Simulation summary

1. Mg3VO4 (Pm-3m): HSE theoretical band-gap energy 2.84 eV